{"formula": "reaction cod* + O* → cyclo[CCH2CH2CHCHCH2CH2CH]* + OH* on Ir(100)", "case": "cod: 1,5-cyclooctadiene", "xc": "RPBE//rev-vdW-DF2", "activation barrier from the separately adsorbed reactants [eV]": 0.86}